We ran PBEsol + Boltzmann transport on TaMoN (P4/nmm) (remark: the same calculation in r2SCAN missed its lab check; the phonons aren't converged; the lattice has imaginary phonons at 295 K in one or more functionals) and found that its phonon-limited electrical resistivity along a at 373 K is 11.0 μΩ-cm, its phonon-limited electrical resistivity along c at 373 K is 63.6 μΩ-cm and its orientationally averaged phonon-limited resistivity at 373 K is 15.2 μΩ-cm. We ran r2SCAN+rVV10 on the band of the antisymmetric deformation of GeH3 bonded to Si (2 modes per cell) at the reacting site before the step GeH3* → GeH* + H2(g) (at two bonded surface atoms (Si-GeH3 and Si-H)) on otherwise H-covered Si(110) (1.3 nm² cell) and found that its intensity-weighted mean harmonic frequency is 878 cm⁻¹ and its harmonic frequency with H replaced by D is 624 cm⁻¹. We ran transition-state theory on rev-vdW-DF2//r2SCAN+rVV10 on the reaction N-H* + HfCpCl3 → N-Hf(C5H5)Cl2* + HCl (HfCpCl3 = trichloro(cyclopentadienyl)hafnium) at a full inhibitor layer of acetic acid (bound by AcOH + NH2* → C2H3O2* + NH3; 4.3 per nm²) on amorphous Si$_{3}$N$_{4}$, surface groups: 4.3 NH$_{2}$/nm² + 4.3 NH/nm² (lateral cell area 1.16 nm², under 10 Pa of gas) (remark: not checked against measurements; its edge-sharing tetrahedra may be unusually reactive; one patch of a glass that a learned potential made; the slab has a lower form; with estimated vibrations) and found that its log10 k$_{fwd}$ (k$_{fwd}$ in s⁻¹, adsorbed reactant) at 250 °C is -3.3. We ran ωB97M-V//ωB97X-D3(BJ) on gaseous Te(NMe2)(OH) (name: (dimethylamido)(hydroxo)tellurium) and found that its Te 5p weight in the hole orbital created by vertical ionization is 92 %, its O 2p weight in the hole orbital created by vertical ionization is 4 % and its √⟨r²⟩ of the orbital emptied upon vertical ionization is 1.6 Å. We ran one-shot HSE06 on r2SCAN+rVV10 orbitals and geometries on an isolated slab of 6 cation layers cleaved from bulk rutile TiO$_{2}$ (P42/mnm) along the (100) plane (5 adsorbed H$_{2}$O per face in a 2×2 cell (54 Å²)) (remark: not checked against measurements; some molecules are loosely bound and turn easily; sensitive to the arrangement of H; the k-mesh can miss a band edge) and found that its VBM depth below the mean vacuum level of the two faces is 7.17 eV. When the reaction Ru(EtCp)2 → C14H17Ru* + H* (by C-H scission; Ru(EtCp)2 = bis(ethylcyclopentadienyl)ruthenium) at a full inhibitor layer of trimethoxy(propyl)silane (bound by Si(nPr)(OMe)3 → SiC5H13O2* + CH2O* + ½ H2; 2.0 per nm²), less one molecule per cell, on clean molybdenum (110) surface (surface cell area 1.54 nm²) is calculated with r2SCAN+rVV10, the q$_{B}$(reacting Mo, TS) from Bader charge analysis is 0.08 e, the q$_{B}$(reacting C, TS) from Bader charge analysis is -0.37 e and the q$_{B}$(reacting H, TS) from Bader charge analysis is -0.15 e. We ran binary-encounter-Bethe (BEB) theory on Hartree-Fock orbitals with an ωB97M-V threshold on gaseous HOCH2CH2OH (name: ethylene glycol) (remark: not checked against measurements) and found that its total electron-impact ionization cross section Q$_{ion}$(12 eV) is 0.126 Å², its total electron-impact ionization cross section Q$_{ion}$(15 eV) is 0.613 Å², its total electron-impact ionization cross section Q$_{ion}$(20 eV) is 2.05 Å², its total electron-impact ionization cross section Q$_{ion}$(30 eV) is 4.78 Å², its total electron-impact ionization cross section Q$_{ion}$(50 eV) is 7.45 Å² and its total electron-impact ionization cross section Q$_{ion}$(70 eV) is 8.31 Å². We ran HSE06 on r2SCAN geometries on a Zn atom (bonded to 4 O; 3.47 Å from the defect) at an O vacancy (charge 0; the missing O was bonded to 1 In and 3 Zn; nearest metals In at 1.7 Å, Zn at 1.8 Å, Zn at 1.9 Å, Zn at 2.3 Å and Zn at 3.4 Å) in amorphous In-Zn-O with In:Zn = 1:3 (remark: such values missed their lab check; a learned potential made the glass; the sign means little, as η is near 1) and found that its zinc-67 quadrupolar coupling C_Q is -10.5 MHz. We ran r2SCAN on a Zn atom (bonded to 4 O; 3.00 Å from the defect) at an O vacancy holding two H (charge 0; as two H on metals; the missing O was bonded to 2 In and 1 Ga; nearest metals Ga at 1.8 Å, In at 2.3 Å, Zn at 2.8 Å, In at 2.9 Å and Zn at 3.5 Å) in amorphous InGaZnO$_{4}$ generated with a cooling rate of 270 K/ps (remark: not checked against measurements; a learned potential made the glass; includes a lasting rearrangement of the glass; with the core hole its sign may differ) and found that its initial-state Zn 1s binding energy relative to the average for zinc in the defect-free film is 0.18 eV and its initial-state Zn 1s core-level binding energy shift relative to the same atom in the defect-free structure is -0.16 eV. When an O atom (bonded to 3 In and 1 Zn; 3.08 Å from the defect) at an O vacancy (charge +2; the missing O was bonded to 2 In and 2 Zn; nearest metals Zn at 2.5 Å, Zn at 2.5 Å, In at 2.5 Å, In at 3.0 Å and Zn at 3.1 Å) in amorphous phase of In-Ga-Zn-O with 2:1:3 cation stoichiometry is calculated with LAK on r2SCAN geometries (remark: such values missed their lab check; a learned potential made the glass), the oxygen-17 quadrupolar coupling C_Q is 3.56 MHz. When the initial uptake of RuO4 after the inhibitor CF3COOH (100 Pa; a layer with a one-molecule gap in each cell wherever it stays) on bare Ru(0001) surface versus a methylated amorphous SiO$_{2}$ surface used to model SiOCH, with 2.8 Si-CH$_{3}$ and 1.4 OH per nm² (precursor partial pressure 10 Pa) is calculated with transition-state theory on optB88-vdW//r2SCAN+rVV10 (no better than guessing on published processes) (remark: r2SCAN+rVV10 missed its lab check on sticking probabilities; first steps on ideal surfaces, not a film's selectivity; one patch of a glass that a learned potential made; the slab may have a lower form; this approach missed its lab check on selectivity), the log10(R_Ru(0001)/R_SiOCH) for uptake at 150 °C is -0.3. We ran DD-RSH-CAM on a substitutional Ru impurity at the Hf site (RuHf) in hafnium dioxide (HfO$_{2}$) (Pca2$_{1}$, No. 29) and found that its ZPL energy for electron capture by the 0 charge state is 3.85 eV, its E$_{rel}$ (e⁻ capture at q = 0) is 1.00 eV, its mean phonon energy ħω for electron capture at q = 0 is 72 meV, its lower bound on the HR factor for electron capture at charge 0 is 13.9, its classical nonradiative multiphonon (NMP) barrier for electron capture in charge state 0 is 2.02 eV and its emission peak energy for radiative electron capture in charge state 0 is 2.85 eV. We ran r2SCAN ΔSCF on a complex of substitutional N and substitutional Al (NGe–AlGe) in germanium (Ge) (at the measured lattice, charge -2, atom: N with 1 Al at 1.87 Å and 2 Ge at 1.91 to 1.92 Å, part of the defect) (remark: such values missed their lab check; one k-point can split like atoms by about 0.3 eV) and found that its N 1s core-level shift with respect to N_Ge in the -1 charge state is -0.53 eV, its N 1s initial-state CLS vs. N_Ge (q = -1) is -0.70 eV and its core-hole screening contribution to the N 1s binding-energy shift with respect to substitutional N_Ge with charge -1 is 0.17 eV. When HN(CH$_{3}$)$_{2}$* → N(CH$_{3}$)$_{2}$* + H* on Co/Si-terminated CoSi(100) is calculated with harmonic transition-state theory on RPBE//rev-vdW-DF2, the log10(k$_{1}$/s⁻¹), forward step, T = 200 °C is 0.6, the log10(k$_{1}$/s⁻¹), forward step, T = 300 °C is 2.8, the log10(k$_{1}$/s⁻¹), forward step, T = 400 °C is 4.3, the log10 k$_{b}$ (s⁻¹ per site, unit coverages) at 300 °C is 4.3 and the log10 γ at 300 °C, γ = reaction probability per gas-surface collision is -9.4. When an isolated system of one neutral arsenic atom and one neutral iridium atom (lowest state found, repulsive part of V(R), classical collision of moving As with stationary Ir, lab-frame projectile energy) is calculated with scalar-relativistic r2SCAN (remark: not checked against measurements), the S$_{n}$ at 139 eV is 261 eV Å², the S$_{n}$ at 417 eV is 518 eV Å², the S$_{n}$ at 1390 eV is 979 eV Å² and the S$_{n}$ at 4169 eV is 1640 eV Å². We ran rev-vdW-DF2 on the reaction Ru(CH2CHCH2)(cod)* → Ru(CH2CHCH2)* + cod* on Ru(0001) (cod: 1,5-cyclooctadiene) (remark: this method puts whole depositions too far uphill) and found that its reaction energy at infinite separation of the adsorbed species is -0.27 eV.